With r2SCAN, we obtain for BeS (P63mc) a band gap pressure coefficient of -22.0 meV/GPa, a theoretical slope of E_g versus the natural logarithm of volume of 2.14 eV, a theoretical change in the smallest direct energy gap per unit volumetric strain of 0.70 eV and a hydrostatic bulk modulus of 97.4 GPa. Experiment gives BeS (F-43m) a bulk modulus of 105 GPa. Calculations on kieserite-type MnSeO4·H2O with r2SCAN+U yield an energy separation to the next valence band of the same spin of 0.00 eV. With r2SCAN, we obtain for GaPd8V2 (C2/m) an electronic density of states at the Fermi level N(E_F) of 0.74 per eV per atom. Calculations on Zr2VRh (P4/mmm) with r2SCAN yield a principal EFG component V_zz at the Zr site of 0.53 ×10²¹ V/m², a (V_xx − V_yy)/V_zz at the Zr site of 0.00, an abs(C_Q) for Zr of 2.25 MHz, a frequency of the uppermost Zr NQR line of 0.674 MHz, a principal EFG component V_zz at the V site of 2.87 ×10²¹ V/m² and a (V_xx − V_yy)/V_zz at the V site of 0.00. With r2SCAN+rVV10, we obtain for GaBrF (P-1) an electron effective mass of 0.89 m₀. With r2SCAN, we obtain for SnPd5Hf (P4/mmm) (remark: metallic, and in good metals electrons carry most of the heat) a B/G of 2.71, a speed of sound (longitudinal) of 4.54 km s⁻¹, a transverse acoustic velocity of 2.26 km s⁻¹, a v_m of 2.53 km s⁻¹, a Debye temperature θ_D of 292 K and a minimum lattice thermal conductivity of 0.76 W/(m K). With r2SCAN, we obtain for BiInNi2Zr2 (I-42d) a band gap pressure coefficient of 4.9 meV/GPa, a theoretical slope of E_g versus the natural logarithm of volume of -0.59 eV, a theoretical change in the smallest direct energy gap per unit volumetric strain of -0.59 eV and a hydrostatic bulk modulus of 121 GPa. Calculations on V7Sb3O24 (P1) with r2SCAN+U shifted to the HSE06 gap yield a long-wavelength limit of the optical refractive index n_∞ of 1.97, an ion-clamped dielectric constant of 3.86, a n at 589 nm of 2.07, a birefringence in the long-wavelength limit of 0.015, a birefringence Δn at 589 nm of 0.024 and an energy at which direct absorption first reaches 1 per micrometre of 2.37 eV. Calculations on Co2YAsN (Cmcm) with r2SCAN yield a first-neighbor distance r(Co–N) of 1.84 Å, a first-neighbor distance r(Co–As) of 2.33 Å and a first-neighbor distance r(Y–N) of 2.49 Å. Calculations on FeMgY2C (P4/mmm) with r2SCAN yield a first-neighbor distance r(Fe–C) of 1.90 Å, a first-neighbor distance r(Y–C) of 2.53 Å and a first-neighbor distance r(Y–Mg) of 3.16 Å. With r2SCAN, we obtain for PdYBa2O6 (Fm-3m) a magnetic polarization J of 0.080 T and a spin polarization at the Fermi level of -99 %. Calculations on Cu3GeSeS3 (Cm) with r2SCAN yield a 46 component of the elastic stiffness tensor in Voigt notation of -0.1 GPa. With r2SCAN, we obtain for ZnRh4Si2 (P4/mmm) a principal EFG component V_zz at the Rh site of 1.34 ×10²¹ V/m², a (V_xx − V_yy)/V_zz at the Rh site of 0.73, a principal EFG component V_zz at the Zn site of 0.52 ×10²¹ V/m², a (V_xx − V_yy)/V_zz at the Zn site of 0.00, an abs(C_Q) for Zn of 1.52 MHz and a frequency of the uppermost Zn NQR line of 0.457 MHz. With r2SCAN, we obtain for In3Cr2Sc4C3 (C2/c) an electronic density of states at the Fermi level N(E_F) of 0.32 per eV per atom. With r2SCAN, we obtain for Pd2Sr3Si4 (C2/m) a CIELAB lightness L* of 73, a redness (a*) of 0.00, a b* value of 12 and a CIELAB chroma of 12. With r2SCAN+rVV10, we obtain for Ga2Cd3Cl8 (C2/m) an E_form of -1.19 eV/atom. Calculations on Nb6Ta5Zr (Immm) with r2SCAN yield a mean atoms-in-molecules (AIM) charge on Zr of 0.91 e, a mean atoms-in-molecules (AIM) charge on Ta of -0.18 e and a mean atoms-in-molecules (AIM) charge on Nb of 0.00 e. With r2SCAN, we obtain for RhSr4Sb (C2/c) a net magnetic moment μ of 0.03 μB per atom. With r2SCAN, we obtain for InPd14Mg (P4/mmm) an abs(C_Q) for In of 9.53 MHz and a frequency of the uppermost In NQR line of 1.59 MHz. With r2SCAN+rVV10, we obtain for La3NSe2 (C2/c) an interband contribution to ε_2 at 0.5 eV of 14, an interband contribution to ε_2 at 0.75 eV of 8.1, an interband contribution to ε_2 at 1 eV of 8.0, an interband contribution to ε_2 at 1.25 eV of 4.3, an interband contribution to ε_2 at 1.5 eV of 3.0 and an interband contribution to ε_2 at 2 eV of 1.7. With r2SCAN+rVV10, we obtain for CeTlCsCl6 (P-31c) a theoretical E_g of 1.50 eV. With r2SCAN+rVV10, we obtain for Cs2Pb2Br5F (Amm2) a first-neighbor distance r(Pb–F) of 2.34 Å, a first-neighbor distance r(Pb–Br) of 2.91 Å, a first-neighbor distance r(Cs–F) of 3.59 Å and a first-neighbor distance r(Cs–Br) of 3.69 Å. With r2SCAN+U+rVV10, we obtain for YbFeO2H2Cl2 (Cm) a first-neighbor distance r(O–H) of 0.97 Å, a first-neighbor distance r(Fe–O) of 2.17 Å, a first-neighbor distance r(Yb–O) of 2.26 Å and a first-neighbor distance r(H–Cl) of 2.55 Å. Calculations on GaPt7Ca2P3 (I-4m2) with r2SCAN yield a mean Bader basin volume V_Bader of Ca of 12.2 Å^3, a mean Bader basin volume V_Bader of Pt of 19.7 Å^3, a mean Bader basin volume V_Bader of Ga of 11.2 Å^3 and a mean Bader basin volume V_Bader of P of 14.8 Å^3.